Relaxed structures from a DFT study of the aqueous equilibrium [Fe(H2O)6]³⁺ + C6H12NO4⁻ ⇌ [Fe(C6H12NO4)(H2O)2]²⁺ + 4 H2O; ligand, in any protonation state: bicinate

They can include metastable forms and fragments. Learned potentials proposed many of the starting structures.

A dissolved species (6 C, 1 Fe, 20 H, 1 N and 8 O atoms, charge +2, sextet), relaxed in B3LYP-D4 in a continuum of water:
36
pbc="F F F"
Fe 0.55 -1.155 -1.367
N -0.286 1.312 1.141
C -1.263 1.432 2.283
C -1.631 0.051 2.805
O -2.146 -0.785 1.766
C 1.125 1.087 1.62
C 2.067 0.614 0.52
O 1.67 -0.616 -0.021
C -0.393 2.384 0.103
C -0.3 1.792 -1.306
O -0.507 0.517 -1.391
O -0.094 2.537 -2.259
H -0.814 2.053 3.068
H -2.156 1.934 1.891
H -2.371 0.174 3.611
H -0.761 -0.475 3.219
H 1.475 2.039 2.041
H 1.078 0.337 2.417
H 3.061 0.51 0.989
H 2.169 1.376 -0.274
H -1.374 2.867 0.192
H 0.386 3.139 0.261
O -0.643 -1.914 -3.016
O 1.556 -2.993 -1.6
O -0.905 -2.15 -0.214
O 1.801 -0.408 -2.937
H -0.583 0.46 0.639
H -3.009 -0.453 1.468
H -0.696 -1.34 -3.798
H -1.562 -2.118 -2.774
H 1.05 -3.746 -1.95
H 2.049 -3.324 -0.831
H -0.616 -3.008 0.138
H -1.325 -1.661 0.543
H 1.554 0.485 -3.235
H 1.844 -0.952 -3.742

A dissolved species (6 C, 1 Fe, 18 H, 1 N and 7 O atoms, charge +2, sextet), relaxed in B3LYP-D4 in a continuum of water:
33
pbc="F F F"
Fe -0.817 0.154 -0.604
N 0.787 -0.263 1.062
C 1.914 0.692 0.936
C 1.398 2.02 0.44
O 0.618 1.697 -0.729
C 1.205 -1.669 0.842
C 1.448 -1.93 -0.626
O 0.263 -1.466 -1.308
C 0.062 -0.112 2.332
C -1.383 -0.552 2.175
O -1.827 -0.541 0.955
O -2.073 -0.859 3.144
H 2.632 0.291 0.212
H 2.427 0.804 1.904
H 2.225 2.683 0.153
H 0.757 2.53 1.175
H 0.401 -2.325 1.202
H 2.114 -1.889 1.427
H 2.321 -1.39 -1.018
H 1.574 -3.006 -0.809
H 0.041 0.949 2.623
H 0.555 -0.674 3.141
O -2.522 -0.895 -1.508
O -0.804 0.799 -2.698
O -2.108 1.815 -0.32
H 0.336 2.498 -1.203
H 0.318 -1.597 -2.27
H -2.959 -1.415 -0.811
H -2.311 -1.529 -2.214
H 0.053 0.75 -3.153
H -1.454 0.414 -3.307
H -2.174 2.434 -1.066
H -3.02 1.582 -0.077

A dissolved species (6 C, 1 Fe, 20 H, 1 N and 8 O atoms, charge +2, sextet), relaxed in B3LYP-D4 in a continuum of water:
36
pbc="F F F"
Fe -1.913 0.879 -0.716
N 1.397 -0.755 0.392
C 0.747 -2.098 0.194
C -0.414 -2.07 -0.785
O -1.483 -1.206 -0.362
C 2.304 -0.699 1.594
C 2.177 0.666 2.251
O 0.823 0.935 2.629
C 2.014 -0.199 -0.856
C 0.975 0.611 -1.628
O 0.069 1.142 -0.883
O 1.035 0.713 -2.856
H 0.396 -2.422 1.182
H 1.518 -2.795 -0.161
H -0.121 -1.737 -1.788
H -0.798 -3.096 -0.876
H 3.333 -0.906 1.272
H 1.98 -1.486 2.286
H 2.843 0.701 3.126
H 2.472 1.471 1.562
H 2.424 -1.017 -1.459
H 2.829 0.482 -0.575
O -3.713 0.57 -0.535
O -1.829 0.509 -2.805
O -1.597 1.319 1.314
O -2.204 2.913 -1.139
H 0.628 -0.103 0.617
H -1.965 -1.586 0.391
H 0.577 0.362 3.373
H -4.076 -0.326 -0.45
H -2.209 -0.328 -3.12
H -0.915 0.558 -3.16
H -0.706 1.211 1.733
H -2.246 0.949 1.933
H -1.425 3.486 -1.032
H -2.932 3.35 -0.665

A dissolved species (6 C, 1 Fe, 16 H, 1 N and 6 O atoms, charge +2, sextet), relaxed in B3LYP-D4 in a continuum of water:
30
pbc="F F F"
Fe 0.731 -0.954 0.163
N -0.9 0.51 -0.227
C -0.956 1.443 0.937
C -0.531 0.749 2.218
O 0.731 0.072 1.983
C -0.515 1.197 -1.489
C 0.935 1.637 -1.432
O 1.681 0.505 -0.925
C -2.124 -0.309 -0.362
C -2.016 -1.622 0.404
O -0.794 -1.986 0.704
O -3.001 -2.294 0.673
H -0.272 2.277 0.745
H -1.973 1.85 1.039
H -0.405 1.473 3.032
H -1.237 -0.026 2.54
H -0.654 0.48 -2.308
H -1.166 2.068 -1.673
H 1.295 1.888 -2.439
H 1.1 2.493 -0.764
H -2.261 -0.583 -1.418
H -3.017 0.246 -0.038
O 2.424 -1.867 0.873
O 0.784 -2.029 -1.589
H 1.478 0.686 2.098
H 2.62 0.711 -0.775
H 2.939 -1.48 1.602
H 3.058 -2.254 0.245
H 0.529 -2.968 -1.599
H 1.518 -1.912 -2.216

A dissolved species (6 C, 1 Fe, 22 H, 1 N and 9 O atoms, charge +2, sextet), relaxed in B3LYP-D4 in a continuum of water:
39
pbc="F F F"
Fe -0.131 1.808 -1.424
N -0.57 -1.5 0.786
C -0.017 -2.675 0.018
C 1.496 -2.631 -0.101
O 1.963 -1.538 -0.894
C -0.336 -1.605 2.276
C 0.178 -0.302 2.859
O -0.691 0.808 2.646
C -1.999 -1.23 0.434
C -2.116 -0.435 -0.865
O -1.008 0.07 -1.299
O -3.217 -0.304 -1.391
H -0.472 -2.659 -0.98
H -0.343 -3.585 0.539
H 1.977 -2.527 0.882
H 1.825 -3.586 -0.538
H 0.414 -2.386 2.453
H -1.279 -1.925 2.738
H 1.136 -0.033 2.391
H 0.353 -0.455 3.935
H -2.446 -0.62 1.228
H -2.542 -2.181 0.371
O 1.001 1.131 -3.097
O -1.386 2.706 -2.447
O 1.627 1.087 -0.424
O -0.908 2.299 0.455
O 1.032 3.62 -1.286
H -0.062 -0.671 0.443
H 1.684 -1.66 -1.816
H -1.534 0.672 3.108
H 0.732 1.513 -3.949
H 1.966 1.237 -3.047
H -1.191 3.581 -2.817
H 1.626 1.25 0.532
H 1.793 0.112 -0.544
H -0.703 3.196 0.765
H -0.789 1.69 1.237
H 0.952 4.246 -2.025
H 1.984 3.482 -1.15

A dissolved species (6 C, 1 Fe, 22 H, 1 N and 9 O atoms, charge +2, sextet), relaxed in B3LYP-D4 in a continuum of water:
39
pbc="F F F"
Fe -2.152 -0.524 0.961
N 1.986 0.385 -0.332
C 2.483 1.789 -0.116
C 1.542 2.575 0.779
O 0.245 2.698 0.195
C 2.51 -0.238 -1.599
C 1.598 -1.349 -2.09
O 0.3 -0.859 -2.429
C 2.163 -0.496 0.872
C 0.821 -0.953 1.441
O -0.192 -0.524 0.775
O 0.799 -1.669 2.439
H 2.541 2.265 -1.103
H 3.493 1.734 0.313
H 1.985 3.567 0.955
H 1.4 2.088 1.754
H 3.524 -0.611 -1.402
H 2.564 0.558 -2.352
H 2.075 -1.821 -2.963
H 1.449 -2.124 -1.325
H 2.754 -1.378 0.595
H 2.715 0.05 1.647
O -2.08 1.547 0.796
O -4.243 -0.328 0.537
O -2.097 -0.771 -1.175
O -2.405 -0.542 2.789
O -2.267 -2.651 0.859
H 0.956 0.458 -0.454
H 0.282 3.252 -0.6
H 0.357 -0.276 -3.202
H -1.199 1.955 0.566
H -2.746 1.961 0.223
H -4.599 -0.834 -0.213
H -4.819 -0.528 1.294
H -2.626 -0.148 -1.697
H -1.193 -0.787 -1.585
H -2.547 -1.375 3.266
H -2.774 -3.092 1.562
H -2.602 -3.003 0.017

A dissolved species (6 C, 1 Fe, 20 H, 1 N and 8 O atoms, charge +2, sextet), relaxed in B3LYP-D4 in a continuum of water:
36
pbc="F F F"
Fe 1.25 -0.316 2.302
N -0.316 -0.308 -1.421
C -1.716 -0.565 -1.91
C -2.507 -1.309 -0.845
O -2.546 -0.583 0.386
C 0.319 0.955 -1.942
C -0.381 2.206 -1.456
O -0.465 2.162 -0.028
C 0.602 -1.482 -1.605
C 1.498 -1.623 -0.381
O 0.875 -1.385 0.728
O 2.683 -1.94 -0.474
H -2.183 0.404 -2.116
H -1.658 -1.135 -2.846
H -3.523 -1.486 -1.227
H -2.053 -2.283 -0.613
H 1.359 0.943 -1.591
H 0.312 0.909 -3.039
H 0.214 3.07 -1.792
H -1.393 2.303 -1.876
H 0.002 -2.398 -1.687
H 1.182 -1.35 -2.525
O 1.489 -0.551 4.095
O 3.286 -0.733 1.921
O 1.429 1.574 1.652
O -0.822 -0.287 2.47
H 3.37 -1.21 1.059
H -1.243 0.349 3.07
H 0.716 -0.639 4.677
H 0.732 1.859 0.975
H -1.035 2.877 0.294
H 1.519 2.287 2.306
H -1.412 -0.395 1.676
H -3.068 0.228 0.276
H 3.888 0.029 1.884
H -0.402 -0.177 -0.399

A dissolved species (6 C, 1 Fe, 16 H, 1 N and 6 O atoms, charge +2, sextet), relaxed in B3LYP-D4 in a continuum of water:
30
pbc="F F F"
Fe -1.096 0.408 -0.159
N 0.949 -0.344 0.171
C 1.628 0.726 0.953
C 0.743 1.182 2.092
O -0.543 1.51 1.503
C 1.525 -0.513 -1.191
C 0.54 -1.231 -2.086
O -0.711 -0.501 -1.981
C 0.841 -1.624 0.915
C -0.597 -2.023 1.229
O -1.524 -1.211 0.799
O -0.838 -3.051 1.849
H 1.82 1.563 0.27
H 2.592 0.363 1.343
H 1.159 2.079 2.569
H 0.592 0.4 2.85
H 2.472 -1.074 -1.141
H 1.733 0.488 -1.59
H 0.365 -2.271 -1.777
H 0.881 -1.211 -3.13
H 1.3 -2.441 0.341
H 1.389 -1.563 1.866
O -3.097 0.782 -0.305
O -0.63 2.145 -1.184
H -3.759 0.092 -0.125
H -0.776 3.014 -0.776
H -1.22 1.664 2.187
H -1.443 -0.983 -2.404
H -0.823 2.226 -2.133
H -3.473 1.401 -0.954

A dissolved species (6 C, 1 Fe, 16 H, 1 N and 6 O atoms, charge +2, sextet), relaxed in B3LYP-D4 in a continuum of water:
30
pbc="F F F"
Fe 0.248 0.526 1.062
N -0.456 -0.693 -0.666
C 0.713 -1.522 -1.067
C 1.959 -0.664 -1.167
O 1.978 0.162 0.02
C -0.879 0.254 -1.739
C -1.438 1.534 -1.149
O -0.494 2.044 -0.172
C -1.582 -1.496 -0.139
C -2.254 -0.819 1.049
O -3.367 -1.147 1.434
O -1.531 0.098 1.642
H 0.851 -2.288 -0.293
H 0.522 -2.026 -2.028
H 1.963 -0.01 -2.049
H 2.856 -1.299 -1.183
H -1.625 -0.23 -2.389
H -0.004 0.5 -2.35
H -2.383 1.382 -0.612
H -1.593 2.29 -1.929
H -2.323 -1.711 -0.922
H -1.196 -2.455 0.237
O 0.967 2.075 2.196
O 0.968 -0.865 2.392
H 2.706 0.807 0.016
H 0.186 2.593 -0.602
H 1.04 2.974 1.832
H 1.732 1.936 2.782
H 1.924 -0.944 2.554
H 0.51 -1.007 3.238

A dissolved species with 12 outer waters (6 C, 1 Fe, 46 H, 1 N and 21 O atoms, charge +2, sextet), relaxed in B3LYP-D4 in a continuum of water:
75
pbc="F F F"
Fe -0.563 -0.808 1.239
N 3.325 0.548 -0.305
C 3.743 1.972 -0.055
C 2.982 2.592 1.108
O 1.587 2.671 0.855
C 3.739 0.052 -1.664
C 2.943 -1.168 -2.102
O 1.567 -0.874 -2.334
C 3.713 -0.381 0.811
C 2.468 -0.927 1.506
O 1.381 -0.613 0.904
O 2.569 -1.601 2.534
H 3.537 2.528 -0.978
H 4.826 1.976 0.13
H 3.405 3.595 1.279
H 3.119 2.016 2.034
H 4.812 -0.176 -1.623
H 3.578 0.878 -2.369
H 3.409 -1.551 -3.023
H 2.984 -1.97 -1.352
H 4.295 -1.219 0.408
H 4.345 0.148 1.534
O -0.552 1.251 1.646
O -2.62 -0.657 1.249
O -0.654 -0.178 -0.883
O -0.357 -1.394 3.03
O -0.536 -2.699 0.451
H 2.285 0.539 -0.295
H 1.402 3.42 0.234
H 1.475 -0.365 -3.183
H 0.274 1.73 1.367
H -1.316 1.716 1.209
H -3.154 -1.292 0.693
H -3.067 -0.599 2.145
H -0.802 0.778 -0.953
H 0.211 -0.356 -1.334
H 0.573 -1.645 3.198
H -1.284 -3.31 0.73
H -0.376 -2.844 -0.527
O -4 -2.326 -0.309
H -4.945 -2.134 -0.41
H -3.574 -2.099 -1.175
O 0.655 2.522 -2.608
H -0.324 2.435 -2.518
H 1.017 1.928 -1.929
O -2.095 2.299 -2.294
H -2.456 1.545 -2.788
H -2.519 3.078 -2.687
O -3.718 -0.521 3.659
H -2.99 -0.098 4.185
H -4.508 0.024 3.788
O 1.191 4.66 -0.946
H 0.951 4.032 -1.667
H 0.399 5.201 -0.802
O -0.102 -3.093 -2.161
H -0.952 -2.734 -2.488
H 0.539 -2.364 -2.327
O -1.429 0.304 4.843
H -0.943 -0.275 4.197
H -1.172 1.208 4.608
O -2.479 -1.583 -2.424
H -1.9 -0.953 -1.935
H -2.83 -1.092 -3.183
O -2.585 -4.179 1.234
H -3.246 -3.657 0.732
H -2.623 -3.828 2.159
O 1.329 0.66 -4.531
H 0.578 0.438 -5.103
H 1.033 1.436 -3.998
O -2.405 -3.079 3.744
H -3.097 -2.396 3.833
H -1.6 -2.544 3.535
O -2.807 2.084 0.431
H -3.04 1.142 0.55
H -2.622 2.177 -0.529

A dissolved species with 12 outer waters (6 C, 1 Fe, 40 H, 1 N and 18 O atoms, charge +2, sextet), relaxed in B3LYP-D4 in a continuum of water:
66
pbc="F F F"
Fe 0.274 0.05 0.426
N 2.029 -1.227 0.9
C 2.869 -0.37 1.773
C 2.01 0.253 2.858
O 0.865 0.858 2.227
C 2.65 -1.516 -0.418
C 1.578 -1.947 -1.401
O 0.532 -0.967 -1.331
C 1.545 -2.447 1.584
C 0.034 -2.476 1.778
O -0.64 -1.477 1.328
O -0.475 -3.447 2.355
H 3.307 0.416 1.145
H 3.688 -0.953 2.225
H 2.583 1.023 3.397
H 1.659 -0.496 3.583
H 3.424 -2.295 -0.325
H 3.127 -0.593 -0.771
H 1.162 -2.937 -1.155
H 1.988 -1.979 -2.421
H 1.827 -3.346 1.017
H 2.013 -2.546 2.574
O -1.469 0.952 0.202
O 1.332 1.53 -0.471
H -2.355 0.562 0.476
H 1.068 2.475 -0.32
H 0.099 0.957 2.894
H -0.294 -1.217 -1.867
H 1.457 1.448 -1.468
H -1.622 1.694 -0.458
O -1.039 1.066 3.941
H -1.816 0.469 3.788
H -1.406 1.964 3.954
O -3.342 -2.244 -0.741
H -3.556 -1.506 -0.121
H -4.198 -2.558 -1.069
O -3.236 -0.52 3.537
H -3.144 -1.515 3.541
H -3.931 -0.316 4.18
O 0.474 4.057 -0.638
H -0.415 3.779 -0.967
H 0.32 4.723 0.048
O -3.743 -0.098 0.938
H -3.657 -0.225 1.922
H -4.525 0.456 0.797
O -1.631 -1.427 -2.64
H -2.312 -1.728 -1.975
H -1.588 -2.121 -3.315
O 1.624 1.526 -3.073
H 1.874 2.475 -3.182
H 2.392 0.977 -3.364
O -1.064 1.202 -3.598
H -1.325 0.308 -3.293
H -0.085 1.236 -3.49
O -2.969 -3.183 3.388
H -2.088 -3.306 2.95
H -3.617 -3.523 2.753
O -1.757 2.827 -1.605
H -2.637 3.21 -1.737
H -1.555 2.277 -2.418
O 1.979 4.245 -2.979
H 1.505 4.311 -2.119
H 2.878 4.559 -2.798
O 3.75 -0.077 -3.749
H 3.476 -0.847 -4.272
H 4.1 -0.456 -2.927
